Relaxed structures from a DFT study of these cases:
- a Si dangling bond (backed by three N) with Sb in place of the Si near the interface of Si3N4 on the polar faces of Al0.25Ga0.75N
- a Si dangling bond (backed by three N) near the interface of Si3N4 on the polar faces of Al0.25Ga0.75N

They can include metastable forms and reference structures, such as a clean host or a free molecule. Learned potentials proposed many of the starting structures, and made any amorphous part.

A periodic cell (Al20Ga55H20N146SbSi49, charge +4), relaxed in r2SCAN:
291
Lattice="11.4786 0 0 -0.4415 11.4701 0 -0.3003 -0.2072 23.7841" pbc="T T T"
H 7.367 10.26 0.021
N 10.222 1.195 0.496
N 0.052 6.638 0.555
N 9.225 4.397 0.727
N 6.144 5.003 0.748
N 7.024 1.97 0.793
N 3.881 2.736 0.804
N 2.147 8.903 0.826
N 10.584 9.684 0.821
N 4.309 11.092 0.772
N 0.786 3.528 0.853
N 8.326 7.367 0.938
N 5.269 8.041 0.888
N 1.661 0.435 0.968
N 3.121 5.804 0.966
N 7.494 10.412 1.009
Ga 8.77 2.493 1.288
Al 9.271 10.959 1.343
Ga 6.56 0.257 1.424
Ga 3.402 0.916 1.445
Al 0.412 1.699 1.381
Ga 5.723 3.182 1.424
Ga 10.994 4.88 1.443
Al 4.818 6.271 1.436
Ga 1.798 7.068 1.385
Ga 10.154 7.867 1.361
Al 0.857 10.178 1.417
Ga 2.609 4.076 1.47
Ga 7.877 5.573 1.476
Ga 3.924 9.329 1.492
Ga 7.005 8.626 1.56
N 9.248 10.937 3.245
N 0.381 1.753 3.28
N 8.81 2.51 3.268
N 10.991 4.844 3.336
N 10.124 7.844 3.305
N 0.882 10.086 3.316
N 6.546 0.204 3.364
N 3.506 0.962 3.38
N 5.686 3.315 3.362
N 2.603 4.061 3.403
N 7.846 5.544 3.381
N 4.843 6.322 3.351
N 1.76 7.11 3.363
N 3.916 9.321 3.411
N 6.964 8.61 3.458
Ga 1.705 0.446 3.945
Al 3.065 5.832 3.942
Ga 10.566 9.651 3.944
Ga 10.117 1.235 3.961
Ga 7.018 2.003 3.952
Ga 3.927 2.755 4.001
Ga 0.828 3.517 3.985
Ga 9.222 4.284 3.972
Al 6.108 5.055 3.983
Ga -0.014 6.612 4.008
Ga 8.351 7.344 3.992
Al 5.232 8.079 4.015
Al 2.159 8.862 3.997
Ga 7.472 10.43 3.98
Ga 4.363 11.142 4.034
N 1.708 0.46 5.903
N 10.113 1.228 5.903
N 7 1.956 5.911
N 3.906 2.751 5.936
N 0.793 3.542 5.93
N 9.265 4.297 5.912
N 6.115 5.043 5.863
N 3.01 5.844 5.854
N -0.016 6.559 5.949
N 8.348 7.359 5.92
N 5.199 8.126 5.891
N 2.174 8.852 5.895
N 10.552 9.653 5.887
N 7.434 10.455 5.925
N 4.379 11.131 5.982
Al 6.558 0.21 6.535
Ga 8.775 2.497 6.522
Ga 5.683 3.26 6.539
Ga 2.582 4.053 6.534
Al 10.995 4.802 6.528
Ga 7.885 5.557 6.501
Ga 4.785 6.321 6.523
Al 1.732 7.097 6.499
Ga 10.124 7.874 6.535
Ga 6.986 8.641 6.503
Al 3.903 9.364 6.522
Ga 9.224 10.915 6.545
Ga 3.466 0.962 6.569
Ga 0.398 1.736 6.57
Ga 0.844 10.144 6.557
N 6.541 0.213 8.44
N 10.997 4.788 8.425
N 7.832 5.552 8.436
N 1.73 7.096 8.388
N 6.947 8.623 8.446
N 3.924 9.331 8.415
N 3.43 1.003 8.538
N 0.425 1.7 8.542
N 8.764 2.499 8.463
N 5.635 3.282 8.498
N 2.616 4.006 8.495
N 4.828 6.315 8.482
N 10.11 7.91 8.476
N 0.853 10.195 8.533
N 9.22 10.916 8.496
Ga 9.202 4.309 9.024
Al 6.111 5.033 9.04
Ga -0.039 6.603 9.021
Ga 8.317 7.36 9.005
Al 5.225 8.091 9.02
Ga 10.093 1.234 9.111
Ga 6.987 1.996 9.084
Al 3.905 2.759 9.099
Ga 0.843 3.517 9.13
Ga 3.023 5.816 9.084
Ga 2.155 8.857 9.107
Ga 7.437 10.402 9.067
Ga 4.316 11.131 9.05
Al 1.723 0.456 9.172
Ga 10.562 9.691 9.178
N 6.126 5.004 10.941
N -0.03 6.642 10.949
N 8.335 7.382 10.922
N 5.204 8.087 10.914
N 3.904 2.768 11.021
N 9.186 4.308 10.954
N 2.961 5.839 11.048
N 7.436 10.403 11.032
N 4.261 11.048 11.01
N 1.701 0.465 11.125
N 10.072 1.295 11.063
N 7.036 1.976 11.066
N 0.814 3.499 11.143
N 2.168 8.804 11.082
N 10.555 9.754 11.209
Ga 6.481 0.157 11.548
Ga 10.954 4.868 11.509
Ga 4.784 6.275 11.526
Ga 6.975 8.598 11.546
Al 8.783 2.574 11.573
Ga 5.683 3.238 11.613
Ga 7.859 5.621 11.553
Ga 10.087 7.903 11.583
Al 3.915 9.262 11.587
Ga 3.498 0.971 11.666
Al 0.347 1.714 11.662
Al 1.653 7.069 11.657
Ga 9.131 11.021 11.734
Ga 2.593 4.058 11.754
Ga 0.929 10.117 11.845
H 0.221 1.53 13.248
H 3.945 1.202 13.329
N 6.094 -0.034 13.384
N 8.909 2.942 13.392
N 10.754 5.201 13.442
N 4.99 6.109 13.444
N 6.942 8.293 13.447
N 8.041 5.776 13.489
N 1.364 7.131 13.546
N 9.95 7.801 13.489
N 4.019 8.69 13.548
N 5.563 3.156 13.735
N 2.954 4.268 13.684
N 8.995 -0.012 13.803
H -0.058 4.529 13.848
N 1.522 9.826 13.806
Si 9.117 4.561 13.927
H 4.219 9.625 13.942
H 6.541 3.371 13.963
Si 8.347 7.423 14.003
Si 5.452 7.636 14.029
Si -0.254 6.825 14.11
Si 4.58 4.652 14.207
Si 5.487 1.304 14.338
H 0.42 2.656 14.265
Si 2.339 8.35 14.287
H 9.3 10.964 14.346
Si 8.797 1.7 14.544
Si 6.934 11.155 14.469
N 0.511 3.391 14.988
N 7.19 1.357 15.086
Si 2.104 3.94 15.138
Si 0.833 10.589 15.101
N 1.476 0.796 15.384
N 10.607 10.646 15.526
N 9.175 4.335 15.605
N 4.596 0.475 15.735
N 5.635 7.648 15.749
N 8.407 7.838 15.716
N 10.034 1.831 15.788
N 3.282 2.785 15.754
N 6.533 10.16 15.775
N 4.697 4.853 15.944
N -0.436 6.773 15.863
Si 10.576 3.447 16.009
N 2.749 8.053 15.979
Si -0.16 0.795 16.144
Si 2.973 1.173 16.128
H 9.1 5.16 16.186
N 1.911 5.273 16.272
Si 6.983 8.577 16.296
Si 4.309 7.96 16.713
N 1.204 9.996 16.737
Si 5.218 10.871 16.736
Si 4.543 3.365 16.815
Si 9.734 7.534 16.759
H 6.397 2.055 16.885
Si 3.421 5.436 17.033
Si 0.436 5.763 17.014
Si -0.444 10.168 17.138
N 4.166 9.601 17.339
Si 2.437 9.165 17.447
N 5.671 2.357 17.544
N 11.074 4.158 17.464
N 2.555 1.362 17.785
N 10.207 8.893 17.788
N -0.19 0.286 17.871
N 9.304 6.355 17.921
N 3.954 6.767 17.925
N 6.797 0.101 18
N 3.489 4.019 18.034
N 7.015 8.743 18.02
H 1.908 0.666 18.137
H 8.929 2.056 18.348
Sb 7.404 5.705 18.395
N 0.466 6.767 18.441
Si 7.321 10.351 18.731
Si 2.674 2.726 18.808
Si 10.146 3.823 18.918
Si 5.823 1.227 18.958
N 9.634 2.133 19.087
Si 10.424 6.44 19.212
N 2.036 8.86 19.179
Si 10.377 0.609 19.336
N 8.453 4.246 19.289
N 8.931 10.644 19.386
Si 10.037 9.267 19.481
Si 6.433 8.148 19.61
Si 4.095 6.389 19.65
N 4.917 -0.107 19.773
N 5.17 5.033 19.822
Si 1.446 7.313 19.78
N 3.926 2.308 19.894
N 1.336 3.047 19.859
N 10.935 4.952 19.944
N 2.429 5.931 20.104
N 4.799 7.983 20.11
N 6.405 2.383 20.179
N 7.377 6.858 20.196
N 9.768 7.728 20.159
N 6.602 9.774 20.18
N 2.129 0.345 20.349
N -0.083 9.871 20.427
Si 1.68 10.082 20.431
Si 7.678 3.378 20.488
Si 4.984 3.475 20.503
Si 1.125 4.689 20.487
Si 3.772 0.763 20.63
Si 4.722 9.746 20.661
Si 1.125 1.603 20.937
N 10.997 0.91 21.045
H -0.465 10.621 21.019
Si 8.614 7.34 21.381
N 0.573 7.403 21.407
H 0.057 8.28 21.419
N 3.081 9.89 21.543
Si 7.223 10.108 21.779
N 8.363 0.296 22.053
N 7.488 4.03 22.069
N 4.615 3.644 22.194
N 0.778 4.86 22.202
N 9.517 6.011 22.25
N 8.165 8.75 22.195
N 4.094 0.956 22.298
H 5.814 6.025 22.292
N 5.492 10.154 22.251
Si 9.834 1.228 22.436
N 1.716 2.318 22.401
N 10.171 3.02 22.396
H 7.602 0.788 22.543
Si -0.193 6.255 22.538
Si 9.046 4.37 22.765
Si 5.899 4.643 22.797
Si 4.028 10.837 22.816
Si 3.489 2.438 22.87
Si 0.421 3.366 22.92
H 1.922 8.677 23.588
H 10.218 9.45 23.582
H 7.956 7.312 23.714
H 5.012 7.914 23.653

A periodic cell (Al20Ga55H20N146SbSi49), relaxed in r2SCAN:
291
Lattice="11.4786 0 0 -0.4415 11.4701 0 -0.3003 -0.2072 23.7841" pbc="T T T"
H 7.275 10.319 0.02
N 10.195 1.203 0.48
N 0.038 6.635 0.541
N 9.178 4.41 0.69
N 6.989 1.985 0.784
N 3.831 2.722 0.834
N 0.75 3.527 0.841
N 6.089 5.03 0.771
N 2.124 8.903 0.836
N 10.56 9.685 0.817
N 4.299 11.087 0.78
N 1.634 0.422 0.944
N 3.1 5.81 0.943
N 8.302 7.375 0.916
N 5.242 8.047 0.907
N 7.466 10.426 1.006
Ga 8.741 2.5 1.245
Ga 10.138 7.861 1.329
Al 9.248 10.971 1.313
Ga 6.534 0.282 1.422
Ga 3.356 0.901 1.437
Al 0.403 1.683 1.355
Ga 5.687 3.192 1.399
Ga 10.954 4.878 1.404
Ga 7.836 5.576 1.445
Al 4.762 6.274 1.448
Ga 1.789 7.053 1.369
Al 0.838 10.192 1.408
Ga 2.578 4.103 1.456
Ga 6.985 8.635 1.539
Ga 3.9 9.335 1.492
N 9.227 10.941 3.231
N 0.358 1.759 3.271
N 8.79 2.518 3.253
N 10.966 4.849 3.314
N 10.103 7.846 3.289
N 0.861 10.08 3.32
N 6.527 0.21 3.37
N 3.49 0.959 3.383
N 5.662 3.324 3.357
N 2.576 4.06 3.404
N 7.825 5.551 3.368
N 4.825 6.333 3.37
N 1.736 7.116 3.368
N 6.948 8.616 3.448
N 3.897 9.324 3.418
Ga 1.684 0.449 3.917
Ga 10.098 1.245 3.941
Ga 6.998 2.017 3.93
Al 3.042 5.833 3.922
Ga 10.547 9.652 3.927
Ga 3.903 2.758 3.987
Ga 0.806 3.521 3.966
Ga 9.203 4.29 3.951
Al 6.088 5.06 3.972
Ga -0.032 6.614 3.99
Ga 8.333 7.346 3.974
Al 5.216 8.082 4.011
Al 2.137 8.86 3.993
Ga 7.455 10.438 3.966
Ga 4.344 11.148 4.031
N 3.001 5.847 5.848
N 1.695 0.463 5.891
N 10.099 1.23 5.894
N 6.989 1.961 5.902
N 3.897 2.754 5.929
N 0.777 3.547 5.92
N 9.254 4.303 5.901
N 6.108 5.046 5.858
N -0.029 6.562 5.941
N 8.337 7.363 5.911
N 5.193 8.133 5.891
N 2.166 8.855 5.895
N 10.538 9.655 5.879
N 7.424 10.459 5.919
N 4.371 11.133 5.983
Al 6.549 0.216 6.53
Ga 8.763 2.502 6.512
Ga 5.672 3.262 6.533
Ga 2.572 4.054 6.522
Al 10.985 4.805 6.521
Ga 7.875 5.56 6.496
Ga 4.776 6.323 6.516
Al 1.724 7.098 6.49
Ga 10.115 7.877 6.53
Ga 6.979 8.646 6.503
Al 3.896 9.369 6.522
Ga 0.834 10.148 6.547
Ga 9.213 10.919 6.541
Ga 3.455 0.967 6.562
Ga 0.387 1.74 6.557
N 6.54 0.218 8.434
N 10.996 4.792 8.418
N 7.83 5.556 8.432
N 1.731 7.098 8.379
N 6.949 8.628 8.447
N 3.927 9.332 8.411
N 3.426 1.004 8.525
N 0.421 1.702 8.529
N 8.761 2.505 8.455
N 5.635 3.287 8.492
N 2.615 4.009 8.483
N 4.832 6.318 8.475
N 10.11 7.913 8.471
N 0.85 10.194 8.52
N 9.215 10.917 8.493
Ga 9.203 4.314 9.029
Ga -0.034 6.606 9.023
Ga 8.319 7.362 9.013
Al 5.226 8.093 9.028
Ga 10.091 1.238 9.109
Ga 6.984 2 9.092
Al 3.902 2.759 9.103
Ga 0.846 3.519 9.131
Al 6.111 5.035 9.051
Ga 3.026 5.816 9.088
Ga 2.158 8.861 9.109
Ga 7.431 10.411 9.083
Ga 4.313 11.137 9.065
Al 1.722 0.455 9.168
Ga 10.563 9.696 9.187
N 6.134 5.004 10.945
N -0.011 6.645 10.945
N 8.348 7.383 10.922
N 5.216 8.089 10.915
N 3.907 2.767 11.002
N 9.199 4.315 10.953
N 2.972 5.843 11.035
N 7.434 10.414 11.045
N 4.268 11.052 11.006
N 1.692 0.456 11.092
N 10.072 1.298 11.054
N 7.044 1.983 11.065
N 0.825 3.496 11.132
N 2.186 8.81 11.076
N 10.563 9.757 11.206
Ga 10.974 4.869 11.521
Ga 6.468 0.17 11.591
Al 8.79 2.581 11.58
Ga 5.674 3.232 11.631
Ga 7.866 5.623 11.584
Ga 4.789 6.275 11.558
Ga 10.104 7.903 11.598
Ga 6.988 8.599 11.561
Al 3.933 9.271 11.605
Ga 3.48 0.971 11.711
Al 0.357 1.707 11.652
Al 1.678 7.074 11.668
Ga 2.61 4.06 11.783
Ga 9.136 11.027 11.753
Ga 0.949 10.119 11.866
H 0.233 1.503 13.229
H 3.722 1.128 13.289
N 6.095 0.014 13.424
N 8.946 2.948 13.389
N 10.804 5.204 13.445
N 6.985 8.287 13.449
N 8.084 5.773 13.501
N 5.016 6.114 13.457
N 1.407 7.154 13.536
N 10 7.821 13.492
N 4.065 8.698 13.556
N 5.581 3.146 13.728
N 2.961 4.281 13.657
N 9.023 -0.003 13.802
N 1.58 9.832 13.81
H 6.555 3.395 13.94
H -0.006 4.536 13.866
Si 9.162 4.569 13.93
H 4.267 9.634 13.948
Si 8.402 7.421 14.004
Si 5.495 7.625 14.044
Si -0.199 6.845 14.102
Si 4.562 4.661 14.214
H 0.459 2.644 14.284
Si 2.39 8.345 14.313
H 9.323 10.971 14.353
Si 5.608 1.349 14.451
Si 6.958 11.189 14.485
Si 8.845 1.719 14.563
N 0.562 3.386 14.99
N 7.265 1.39 15.145
Si 2.178 3.903 15.117
Si 0.898 10.603 15.104
N 1.525 0.805 15.377
N 10.673 10.643 15.529
N 9.231 4.334 15.602
N 3.371 2.74 15.705
N 8.468 7.866 15.714
N 4.66 0.472 15.774
N 10.1 1.832 15.767
N -0.357 6.801 15.848
N 5.696 7.663 15.758
N 6.589 10.188 15.793
N 4.711 4.838 15.95
Si 10.635 3.447 16.021
N 2.812 8.042 16.003
Si -0.1 0.8 16.14
Si 3.02 1.18 16.144
H 9.189 5.17 16.172
N 1.951 5.256 16.245
Si 7.038 8.605 16.299
Si 9.833 7.591 16.728
Si 4.373 7.933 16.749
N 1.289 10.017 16.74
Si 4.531 3.345 16.843
Si 5.264 10.869 16.782
H 6.424 2.075 16.941
Si 0.497 5.75 17.006
Si 3.44 5.399 17.056
Si -0.358 10.19 17.149
N 4.241 9.579 17.385
N -0.386 4.187 17.466
Si 2.507 9.162 17.454
N 5.697 2.38 17.595
N 2.589 1.357 17.791
N 10.302 8.912 17.786
N -0.134 0.3 17.864
N 9.428 6.397 17.87
N 6.844 0.125 18.037
N 4.059 6.705 17.956
N 7.069 8.767 18.021
N 3.483 4.007 18.055
H 2.028 0.62 18.193
Sb 7.534 5.89 18.253
N 0.576 6.732 18.45
H 8.765 2.109 18.513
Si 7.364 10.363 18.743
Si 2.656 2.738 18.795
Si 10.076 3.854 18.908
Si 5.902 1.272 19.018
N 9.67 2.172 18.97
N 8.363 4.321 19.215
Si 10.508 6.478 19.204
N 2.086 8.848 19.187
Si 10.374 0.657 19.284
N 8.974 10.658 19.36
Si 10.096 9.275 19.489
Si 6.479 8.147 19.625
Si 4.25 6.299 19.689
N 4.954 -0.059 19.808
N 1.28 3.027 19.825
Si 1.568 7.269 19.793
N 10.91 4.963 19.934
N 3.792 2.313 19.988
N 5.419 4.907 20.008
N 2.544 5.87 20.129
N 9.859 7.746 20.142
N 4.853 7.956 20.128
N 7.417 6.87 20.165
N 6.62 9.784 20.182
N 6.376 2.454 20.258
Si 7.151 3.981 20.342
N 2.125 0.32 20.365
Si 1.7 10.063 20.437
Si 1.106 4.657 20.47
N -0.047 9.875 20.452
Si 4.884 3.382 20.607
Si 3.756 0.75 20.654
Si 4.756 9.752 20.664
Si 1.115 1.597 20.916
N 10.982 0.924 21.012
H -0.414 10.675 20.983
Si 8.658 7.364 21.305
N 0.679 7.374 21.417
H 0.132 8.235 21.372
N 3.118 9.887 21.538
Si 7.253 10.104 21.779
N 8.359 0.292 22.02
N 7.352 4.29 22.062
N 0.763 4.835 22.185
N 9.533 6.03 22.221
N 8.21 8.758 22.169
N 4.062 0.95 22.332
N 4.502 3.66 22.267
N 5.516 10.155 22.268
H 7.556 0.839 22.355
Si 9.803 1.256 22.38
N 1.663 2.303 22.398
N 10.107 3.035 22.385
H 5.497 6.141 22.39
Si -0.179 6.247 22.5
Si 8.964 4.406 22.701
Si 5.765 4.75 22.803
Si 4.037 10.836 22.816
Si 3.418 2.423 22.897
Si 0.367 3.356 22.901
H 1.9 8.676 23.598
H 10.202 9.453 23.577
H 7.948 7.326 23.688
H 4.971 7.899 23.67

A periodic cell (Al20Ga55H20N146SbSi49, charge +2), relaxed in r2SCAN:
291
Lattice="11.4786 0 0 -0.4415 11.4701 0 -0.3003 -0.2072 23.7841" pbc="T T T"
H 7.362 10.265 0.022
N 10.219 1.196 0.496
N 0.053 6.637 0.555
N 9.223 4.401 0.727
N 7.022 1.97 0.771
N 3.879 2.735 0.808
N 6.141 5.005 0.755
N 2.145 8.902 0.83
N 10.582 9.683 0.824
N 4.309 11.091 0.771
N 1.657 0.428 0.94
N 0.787 3.527 0.851
N 3.126 5.807 0.939
N 8.326 7.368 0.937
N 5.268 8.041 0.893
N 7.493 10.414 1.01
Ga 8.761 2.491 1.282
Al 9.271 10.961 1.34
Ga 6.558 0.267 1.417
Ga 3.384 0.912 1.435
Al 0.424 1.687 1.372
Ga 5.726 3.174 1.417
Ga 10.996 4.877 1.438
Al 4.802 6.267 1.436
Ga 1.811 7.058 1.377
Ga 10.158 7.865 1.357
Al 0.86 10.189 1.412
Ga 2.615 4.093 1.464
Ga 7.873 5.573 1.473
Ga 3.922 9.331 1.489
Ga 7.004 8.627 1.557
N 9.245 10.937 3.244
N 0.377 1.754 3.276
N 8.807 2.511 3.268
N 10.988 4.844 3.335
N 10.121 7.843 3.305
N 0.879 10.081 3.317
N 6.544 0.203 3.362
N 3.506 0.961 3.375
N 5.684 3.316 3.36
N 2.6 4.058 3.401
N 7.844 5.544 3.382
N 4.843 6.323 3.356
N 1.756 7.11 3.364
N 3.914 9.32 3.411
N 6.962 8.61 3.457
Ga 1.703 0.445 3.931
Ga 7.013 2.004 3.946
Al 3.062 5.829 3.933
Ga 10.566 9.651 3.941
Ga 10.117 1.238 3.957
Ga 3.923 2.754 3.996
Ga 0.828 3.516 3.98
Ga 9.221 4.283 3.969
Al 6.104 5.053 3.981
Ga -0.013 6.611 4.005
Ga 8.348 7.343 3.99
Al 5.229 8.076 4.013
Al 2.154 8.858 3.994
Ga 7.469 10.432 3.977
Ga 4.359 11.143 4.029
N 1.704 0.459 5.896
N 10.108 1.226 5.902
N 6.996 1.954 5.909
N 3.904 2.749 5.933
N 0.788 3.541 5.928
N 9.262 4.296 5.911
N 6.113 5.04 5.862
N 3.007 5.842 5.851
N -0.02 6.557 5.949
N 8.344 7.357 5.92
N 5.197 8.125 5.891
N 2.171 8.85 5.894
N 10.547 9.651 5.886
N 7.43 10.454 5.924
N 4.376 11.128 5.98
Al 6.554 0.209 6.534
Ga 8.77 2.495 6.521
Ga 5.678 3.256 6.539
Ga 2.579 4.05 6.529
Al 10.992 4.799 6.528
Ga 7.881 5.555 6.502
Ga 4.782 6.318 6.521
Al 1.73 7.095 6.496
Ga 10.121 7.873 6.536
Ga 6.982 8.64 6.505
Al 3.9 9.364 6.52
Ga 9.219 10.914 6.546
Ga 3.462 0.961 6.565
Ga 0.395 1.735 6.566
Ga 0.841 10.143 6.553
N 6.536 0.211 8.438
N 10.992 4.786 8.424
N 7.827 5.549 8.437
N 1.726 7.093 8.385
N 6.944 8.621 8.448
N 3.921 9.327 8.411
N 3.423 1 8.528
N 0.419 1.697 8.537
N 8.758 2.497 8.461
N 5.632 3.279 8.498
N 2.612 4.003 8.491
N 4.826 6.311 8.48
N 10.105 7.908 8.476
N 0.848 10.191 8.526
N 9.213 10.912 8.496
Ga 9.197 4.306 9.029
Al 6.107 5.029 9.046
Ga -0.042 6.6 9.024
Ga 8.313 7.356 9.011
Al 5.22 8.088 9.023
Ga 10.088 1.231 9.112
Ga 6.982 1.991 9.091
Al 3.899 2.753 9.1
Ga 0.84 3.514 9.131
Ga 3.019 5.812 9.086
Ga 2.152 8.855 9.107
Ga 7.429 10.403 9.077
Ga 4.308 11.131 9.058
Al 1.72 0.453 9.171
Ga 10.558 9.689 9.184
N 6.12 4.999 10.944
N -0.033 6.639 10.949
N 8.331 7.376 10.924
N 5.199 8.083 10.912
N 3.896 2.762 11.01
N 9.182 4.305 10.956
N 2.954 5.835 11.044
N 7.426 10.404 11.041
N 4.254 11.045 11.003
N 1.688 0.457 11.106
N 10.065 1.292 11.061
N 7.032 1.972 11.07
N 0.81 3.494 11.138
N 2.166 8.801 11.078
N 10.549 9.75 11.207
Ga 10.952 4.864 11.515
Ga 4.776 6.271 11.536
Ga 6.461 0.154 11.576
Al 8.778 2.571 11.581
Ga 5.669 3.228 11.613
Ga 7.852 5.616 11.571
Ga 10.082 7.9 11.594
Ga 6.971 8.594 11.552
Al 3.914 9.264 11.59
Ga 3.48 0.963 11.701
Al 0.345 1.706 11.657
Al 1.651 7.067 11.663
Ga 9.124 11.019 11.743
Ga 2.593 4.05 11.758
Ga 0.927 10.116 11.849
H 0.223 1.522 13.24
H 3.801 1.152 13.298
N 6.078 -0.028 13.408
N 8.919 2.938 13.396
N 10.758 5.2 13.444
N 4.978 6.108 13.446
N 6.944 8.281 13.445
N 8.038 5.762 13.499
N 1.364 7.136 13.545
N 9.953 7.811 13.494
N 4.022 8.69 13.545
N 5.561 3.142 13.74
N 2.951 4.251 13.675
N 9.001 -0.01 13.803
N 1.53 9.831 13.801
H -0.051 4.533 13.854
Si 9.12 4.56 13.931
H 4.229 9.629 13.93
H 6.538 3.379 13.952
Si 8.354 7.409 14.002
Si 5.452 7.627 14.03
Si -0.254 6.833 14.108
Si 4.566 4.652 14.205
H 0.427 2.653 14.265
Si 2.343 8.351 14.29
Si 5.574 1.319 14.397
H 9.303 10.963 14.351
Si 6.938 11.165 14.473
Si 8.809 1.703 14.56
N 0.519 3.391 14.983
N 7.224 1.368 15.132
Si 2.114 3.934 15.131
Si 0.846 10.594 15.097
N 1.489 0.797 15.385
N 10.619 10.647 15.521
N 9.187 4.327 15.608
N 4.617 0.49 15.748
N 5.638 7.651 15.748
N 8.407 7.831 15.716
N 10.056 1.829 15.791
N 3.292 2.784 15.758
N 6.551 10.164 15.782
N 4.696 4.854 15.942
N -0.434 6.774 15.861
Si 10.592 3.446 16.011
N 2.752 8.056 15.978
Si -0.141 0.793 16.148
Si 2.986 1.177 16.132
H 9.105 5.147 16.196
N 1.912 5.274 16.26
Si 6.988 8.577 16.296
Si 4.311 7.963 16.711
N 1.213 9.994 16.732
Si 5.227 10.867 16.744
Si 4.542 3.368 16.822
Si 9.735 7.532 16.757
H 6.413 2.073 16.902
Si 3.417 5.435 17.03
Si 0.445 5.766 17.009
Si -0.434 10.162 17.132
N 4.179 9.601 17.348
Si 2.447 9.165 17.441
N 11.084 4.162 17.463
N 5.683 2.375 17.559
N 2.567 1.36 17.789
N 10.209 8.893 17.782
N -0.178 0.276 17.869
N 9.307 6.349 17.916
N 3.957 6.764 17.922
N 6.805 0.104 18.009
N 3.48 4.02 18.031
N 7.023 8.744 18.021
H 1.962 0.642 18.163
H 8.945 2.057 18.331
Sb 7.407 5.717 18.406
N 0.472 6.769 18.437
Si 7.327 10.349 18.732
Si 2.67 2.73 18.806
Si 10.152 3.825 18.916
Si 5.832 1.232 18.962
N 9.659 2.134 19.059
Si 10.428 6.447 19.207
N 2.037 8.865 19.177
Si 10.386 0.609 19.327
N 8.451 4.239 19.29
N 8.938 10.646 19.385
Si 10.045 9.265 19.48
Si 4.099 6.387 19.649
Si 6.436 8.145 19.614
N 4.92 -0.093 19.777
N 1.324 3.049 19.85
N 5.171 5.037 19.84
Si 1.449 7.316 19.779
N 3.909 2.323 19.91
N 10.93 4.958 19.942
N 2.429 5.931 20.101
N 4.798 7.989 20.106
N 6.397 2.389 20.194
N 7.368 6.855 20.207
N 9.783 7.733 20.155
N 6.603 9.775 20.18
N 2.131 0.35 20.353
N -0.076 9.878 20.426
Si 1.683 10.086 20.43
Si 7.648 3.413 20.494
Si 4.97 3.486 20.511
Si 1.12 4.691 20.483
Si 3.773 0.772 20.635
Si 4.724 9.751 20.658
Si 1.127 1.61 20.936
N 10.997 0.916 21.043
H -0.459 10.629 21.015
Si 8.619 7.349 21.364
N 0.593 7.409 21.417
H 0.064 8.279 21.418
N 3.087 9.894 21.541
Si 7.226 10.109 21.778
N 8.364 0.298 22.053
N 7.48 4.054 22.076
N 4.609 3.651 22.204
N 0.773 4.862 22.197
N 9.52 6.019 22.249
N 8.172 8.755 22.191
N 4.091 0.96 22.304
H 5.798 6.039 22.305
N 5.495 10.156 22.252
Si 9.834 1.232 22.433
N 1.718 2.33 22.394
N 10.166 3.024 22.398
H 7.604 0.791 22.547
Si -0.189 6.259 22.532
Si 9.046 4.38 22.763
Si 5.886 4.655 22.803
Si 4.027 10.841 22.813
Si 3.484 2.441 22.873
Si 0.424 3.37 22.918
H 1.919 8.678 23.592
H 10.218 9.451 23.585
H 7.961 7.315 23.712
H 5.007 7.91 23.658
